Relaxed structures from a DFT study of F on O's site next to Zn on Al's site in Al2O3 (R-3c)

They can include metastable forms, forms that only their symmetry keeps from distorting, and reference structures, such as a clean host or a free molecule. Many lattices were held, and may come from another functional. Learned potentials proposed many of the starting structures, and made any amorphous part.

A supercell with the defect (75 Al, 1 F, 113 O and 1 Zn atoms, charge +1, net moment 1 μB), relaxed in HSE06:
190
Lattice="4.7596 10.9917 -4.3321 7.1393 -9.6178 -4.3321 -11.8989 -1.374 -4.3321" pbc="T T T"
Al -0.013 -0.005 -11.063
Al 0.001 -2.75 -10.593
Al -2.381 1.375 -10.588
Al 2.367 1.394 -10.548
O -0.911 -4.136 -9.751
O 1.653 -2.858 -9.751
O 4.028 -1.249 -9.758
O 1.464 0.001 -9.754
O 6.214 0.012 -9.753
O 4.032 1.27 -9.755
O -3.105 2.866 -9.753
O -3.102 5.396 -9.76
O -3.097 -5.396 -9.742
O -3.099 -2.868 -9.75
O -0.725 -1.265 -9.748
O -3.3 0 -9.741
O -0.732 1.26 -9.744
O 1.641 2.869 -9.728
O -0.922 4.124 -9.746
Al -4.755 -5.493 -8.909
Al 0.013 -5.499 -8.907
Al -2.373 -1.385 -8.908
Al 2.38 -1.373 -8.905
Al 7.142 -1.37 -8.905
Al -0.007 2.746 -8.899
Al -4.752 2.776 -8.95
Al 4.758 2.755 -8.895
Al -2.379 6.874 -8.908
Al -4.791 -8.225 -8.42
Al -2.369 -4.131 -8.426
Al 2.386 -4.119 -8.424
Al -4.731 -0.007 -8.428
Al -0.003 -0.001 -8.42
Al 4.757 0.004 -8.418
Al 9.52 -0.003 -8.416
Al -2.354 4.14 -8.434
Al 2.374 4.125 -8.409
Al -4.763 8.237 -8.443
O -3.866 -9.613 -7.565
O -6.423 -8.354 -7.579
O -4.039 -6.757 -7.575
O 0.745 -6.771 -7.587
O -6.214 -5.498 -7.584
O -1.449 -5.506 -7.577
O 3.301 -5.496 -7.583
O -4.02 -4.241 -7.584
O 0.734 -4.243 -7.586
O 5.479 -4.229 -7.584
O -6.396 -2.671 -7.586
O -1.642 -2.644 -7.585
O 3.11 -2.629 -7.586
O 7.872 -2.633 -7.581
O -3.821 -1.384 -7.584
O 0.924 -1.373 -7.586
O 5.682 -1.371 -7.589
O 10.446 -1.376 -7.579
O -6.349 -0.217 -7.57
O -1.651 -0.115 -7.579
O 3.107 -0.104 -7.581
O 7.869 -0.111 -7.585
O -4.033 1.498 -7.566
O 0.723 1.482 -7.586
O 5.485 1.489 -7.579
O 10.242 1.485 -7.577
O -1.459 2.75 -7.583
O 8.055 2.749 -7.577
O 3.302 2.75 -7.578
O -6.103 2.885 -7.613
O 0.722 4.014 -7.579
O 5.488 4.011 -7.578
O -3.98 4.064 -7.593
O -6.4 5.635 -7.59
O -1.642 5.626 -7.586
O 3.112 5.606 -7.575
O -3.83 6.892 -7.588
O 0.928 6.865 -7.578
O -6.406 8.146 -7.585
O -1.648 8.145 -7.584
O -4.019 9.748 -7.613
O -1.704 -8.357 -7.544
Zn -7.161 1.429 -7.057
Al -7.144 -6.863 -6.744
Al 2.39 -6.868 -6.731
Al -2.402 -6.848 -6.715
Al -4.735 -2.761 -6.747
Al 0.006 -2.751 -6.745
Al 9.524 -2.759 -6.74
Al 4.76 -2.744 -6.744
Al -2.372 1.369 -6.739
Al 2.37 1.381 -6.742
Al 7.137 1.37 -6.74
Al -4.752 5.534 -6.747
Al 0.001 5.497 -6.733
Al 4.768 5.504 -6.745
Al -2.37 9.623 -6.733
Al -4.766 -5.496 -6.259
Al -0.002 -5.491 -6.251
Al 4.757 -5.491 -6.258
Al -7.095 -1.436 -6.313
Al -2.372 -1.38 -6.263
Al 2.379 -1.373 -6.262
Al 7.149 -1.381 -6.262
Al -9.513 2.73 -6.252
Al -4.684 2.847 -6.344
Al -0.011 2.753 -6.261
Al 4.755 2.752 -6.255
Al -2.372 6.878 -6.258
Al 2.381 6.868 -6.254
Al 7.146 6.886 -6.275
Al 2.392 -9.608 -6.22
O 4.033 -9.73 -5.407
O 1.647 -8.131 -5.414
O 6.404 -8.129 -5.413
O -0.923 -6.869 -5.415
O 3.834 -6.872 -5.416
O -3.111 -5.603 -5.411
O 1.649 -5.61 -5.418
O 6.405 -5.607 -5.41
O -5.484 -4.005 -5.416
O -0.728 -4.01 -5.417
O 4.028 -4.007 -5.419
O 6.22 -2.751 -5.423
O -8.057 -2.742 -5.426
O -3.3 -2.748 -5.413
O 1.457 -2.747 -5.425
O -10.264 -1.482 -5.415
O -5.479 -1.478 -5.407
O -0.729 -1.488 -5.419
O 4.031 -1.483 -5.419
O -3.112 0.104 -5.41
O 1.646 0.109 -5.414
O 6.42 0.106 -5.429
O -10.451 1.369 -5.401
F -5.528 1.382 -5.362
O -0.933 1.373 -5.418
O 3.838 1.382 -5.399
O -7.857 2.571 -5.353
O -3.11 2.643 -5.418
O 1.633 2.633 -5.439
O 6.405 2.637 -5.399
O -5.476 4.225 -5.419
O -0.736 4.24 -5.42
O 4.035 4.229 -5.391
O -3.301 5.508 -5.416
O 1.456 5.499 -5.411
O 6.224 5.519 -5.449
O -0.727 6.767 -5.415
O 4.033 6.765 -5.414
O 1.653 8.356 -5.413
O 6.414 8.368 -5.423
O 3.835 9.621 -5.415
O -7.875 0.005 -5.257
Al 4.757 -8.244 -4.568
Al -2.374 -4.121 -4.569
Al 2.376 -4.119 -4.582
Al -0.014 -0.006 -4.577
Al 4.771 -0.007 -4.596
Al -2.378 4.132 -4.571
Al 2.351 4.116 -4.573
Al 4.761 8.257 -4.576
Al -4.695 -0.077 -4.5
Al -9.641 -0.01 -4.52
Al 2.38 -6.864 -4.087
Al -4.758 -2.776 -4.09
Al 4.76 -2.762 -4.1
Al -0.001 -2.746 -4.097
Al -2.374 1.38 -4.089
Al 2.342 1.355 -4.107
Al -0.01 5.506 -4.087
Al 4.764 5.534 -4.106
Al -7.232 1.415 -3.999
O 3.11 -5.377 -3.259
O 0.922 -4.114 -3.261
O 3.107 -2.851 -3.258
O 0.725 -1.259 -3.254
O -6.229 0.027 -3.288
O -1.472 -0.007 -3.25
O 0.699 1.254 -3.254
O 2.935 2.85 -3.264
O -1.65 -2.861 -3.249
O -4.037 -1.281 -3.228
O 3.311 0.016 -3.233
O -4.029 1.248 -3.243
O -1.659 2.863 -3.25
O 0.886 4.146 -3.241
O 3.127 5.366 -3.233
Al -2.374 -1.384 -2.396
Al 2.374 -1.368 -2.418
Al -0.008 2.755 -2.413
Al -0.016 0.004 -1.934
